## Pb3Sn2HgS6 in P4mm, external pressure of 0.5 GPa
r2SCAN+rVV10 results
density of states within about 0.4 eV of the Fermi level: 0.166 states/eV per atom

## Se2S in C2, (001) plane strained biaxially by -1%
PBE+D3(BJ) results
energy relative to the unstrained cell: 0.460 meV/atom
mean in-plane stress, positive in tension: -0.256 GPa

## tetragonal ZrO2, (110) plane strained biaxially by -3.6%
HSE06@PBE results
calculated smallest direct gap: 5.825 eV
observed: ZrO2 (tetragonal, P42/nmc): smallest direct gap 5.87 eV (film, nanostructure, 5 nm layers in Al2O3 nanolaminate, Al2O3 absorption subtracted, optical transmission and reflection)

## Ga5Al3N8 in Cm, +2.4% biaxial strain in the (001) plane
LDA results
hole mass (harmonic mean over directions): 0.488 m_e